Calculated properties

pyrochlore O7Sc2Si2 | HSE06 | calculated E_g 5.71 eV
Cu3NdNi4O12 (No. 204) | r2SCAN | energy cost of O2 loss 0.83 eV per molecule | weight fraction released as O2 in the first step 2.5 %
Li2NiO2 (R-3m) | r2SCAN+U+rVV10 | calculated E_g 3.65 eV
MgCdAlSi2N5 (P21) | HSE06 | mean atomic volume 11.0 Å³/atom
InP3 (No. 166) | r2SCAN+rVV10 | heat of formation -0.15 eV atom⁻¹
Lu2Se4Sr (No. 62) | r2SCAN+rVV10 | G 34 GPa | modulus of elasticity in tension 85 GPa
InO6TeTl (No. 150) | HSE06 | calculated E_g 1.96 eV
Mn3NZn antiperovskite, double counting: fixed, kelvin: 600 | r2SCAN+DMFT at 600 K with a fixed double counting | share of the density of states projected onto magnetic ions at the poorer gap edge in dynamical mean-field theory (0 if there is no gap or a wide band sets it) 0.00 %
Al2Ge5O13 (No. 15) | r2SCAN+rVV10 | G 147 GPa | modulus of elasticity in tension 371 GPa
LuCdAsSe (Pnma) | DD-r2SCANH with spin-orbit coupling | calculated E_g 1.80 eV
ordered Hf1.5Zr1.5W2N3S4Br2F (No. 146) | r2SCAN | heat of formation -1.68 eV atom⁻¹
ErS3TlZn (No. 160) | r2SCAN+rVV10 | theoretical density 6.34 g cm⁻³ | formation energy with respect to competing phases 38 meV atom⁻¹
LiTiV2N4 (Cmmm) | PBEsol | calculated E_g 0.00 eV
AlOSnTi6 (No. 31) | r2SCAN | largest atomic magnetic moment 0.19 μB | magnetisation μ_0M 0.00 T | modulus of the electron spin polarization P(E_F) 3 %
Zn7Ge(SH)12Cl4 (C2), (10-1) surface | r2SCAN | surface energy σ 0.29 J m⁻²
Zn3(BO3)2 (R-3c), (01-15) surface | r2SCAN | surface energy σ 0.70 J m⁻²
LaNa3O3 (No. 148) | r2SCAN+rVV10 | total magnetic moment per atom 0.00 Bohr magnetons per atom
AlCrS3(0 1 0) slab (No. 36) | r2SCAN+rVV10 | ionization potential (IP) 6.63 eV
Cl32Sc6Sn7 (No. 147) | HSE06 | calculated minimum vertical gap between the valence and conduction bands 3.45 eV | calculated E_g^SOC 3.39 eV
Bi4MgO9 (No. 13) | r2SCAN | G 37 GPa | modulus of elasticity in tension 97 GPa
Ga2N2Ti3 (No. 164) | r2SCAN | theoretical density 5.98 g cm⁻³ | formation energy with respect to competing phases 117 meV atom⁻¹ | cohesive energy per atom 5.41 eV atom⁻¹ | DOS at the Fermi level 0.36 per eV per atom
Al16La8O48Sr3Th5 (No. 121) | r2SCAN | mean atomic volume 10.8 Å³/atom
GeMg35Mn4O40 (No. 8) | r2SCAN+U | calculated E_g 3.40 eV
Cu2Mo4O13 (No. 2) | HSE06 | calculated minimum vertical gap between the valence and conduction bands 1.64 eV
BaO8RuS2 (No. 147) | HSE06 | mean atomic volume 13.5 Å³/atom
Sc2O3 (R-3c) | PBE0 | calculated E_g 6.80 eV; vs experiment: Sc2O3 (cubic, Ia-3): band gap = 6.0 eV
Au2Ca6Si9 (No. 69), neutral missing calcium atom (VCa), Ca-rich conditions | r2SCAN | energy of formation 3.46 eV
BiIMg4Se2(1 0 2) slab (No. 82) | r2SCAN | surface energy σ 0.40 J m⁻²
As2CuLi4Na (No. 166) | r2SCAN | theoretical density 3.05 g cm⁻³ | cohesive energy per atom 2.75 eV atom⁻¹
F4Ge9Se16 (No. 82) | r2SCAN+rVV10 | heat of formation -0.68 eV atom⁻¹
Cl4HgLi2 (No. 227) | HSE06 | HSE06 Raman shift of the most intense line above 50 cm⁻¹ 279 cm^-1 | dS/dΩ of the strongest Raman line with ω > 50 cm⁻¹ (HSE06) 353.2 10⁻⁹ per cm and steradian | total Raman scattering efficiency above 50 cm⁻¹ (HSE06, LO modes excluded) 768.0 10⁻⁹ per cm and steradian | area of the most intense Raman band as a percentage of the total spectral area (HSE06) 46 % | highest zone-centre vibrational wavenumber from HSE06, excluding the LO shift 331 cm^-1
TiNi2Pt (P4/mmm) | r2SCAN | G 116 GPa | modulus of elasticity in tension 297 GPa